First-principles data

Y4Rh3Pd (P4/mmm) by PET-OMat-S (machine-learned potential) → formation energy from the elements -0.9 eV per atom
TiMoGe (Pmm2, No. 25) by SevenNet-0 (machine-learned potential) (remark: without LO-TO splitting) → ω_max(Γ) 282 cm-1